BaInSe2 in P2_1/c by r²SCAN+rVV10 -> avg. Bader charge (Ba) 1.45 e, avg. Bader charge (In) 0.80 e, avg. Bader charge (Se) -1.13 e
Sc2Ir2Ga3Al in Cm by r2SCAN meta-GGA -> lightness (L*) 77, a* value 2, b* 6, metric chroma C*_ab 7